Computed values

HSE06+D3 gives HgMo₂Te₄ (R3̄m) a heat of formation of -0.27 eV/atom.
perturbation theory (r2SCAN) gives CsCu₂VTe₄ (C2) (temperature: 600, bands: hse06, carriers: holes, doping: 19) an electronic contribution to the dielectric constant as entered in AMSET of 8.4.